DFT results

1. wurtzite GaN in P63mc, Be on Ga's site next to interstitial F, charge -1, spin 1/2, about Cs symmetry, nucleus: Ga with 4 N at 1.96 to 1.97 Å, 2.46 Å from the atom with the most spin: HSE06 (remark: the isotropic part lacks core polarization) principal value of A(⁶⁹Ga) closest to zero -75.5 MHz, middle principal value of A(⁶⁹Ga) by magnitude -83.7 MHz, gallium-69 hyperfine parameter along the principal axis of strongest coupling -84.7 MHz